{"compound": "amorphous HfO2 with 6.7 OH per nm²", "system": "reaction O-H* + HfCp(NMe2)3 → O-Hf(C5H5)(NMe2)2* + HNMe2 (HfCp(NMe2)3 = (cyclopentadienyl)tris(dimethylamido)hafnium) at a full inhibitor layer of hexanethiol (bound by HexSH + OH* → C6H13S* + H2O; 4.2 per nm²), less one molecule per cell,, 1.19 nm² cell", "method": "r²SCAN+rVV10", "remark": "a surface atom is drawn up, over an unknown barrier; an unconfirmed saddle; one patch of a glass that a learned potential made", "dTS(H–N), reacting atoms [Å]": 1.15, "dTS(Hf–O), reacting atoms [Å]": 3.23, "dTS(O–H), reacting atoms [Å]": 1.37, "dTS(Hf–N), reacting atoms [Å]": 2.17}